Hf2ZrTaS8 [P2/m], La substituting for Hf (site 1 of 2), 1 in 4 / HISS / electronic density of states near the Fermi level (within about 0.4 eV) 0.188 states/eV per atom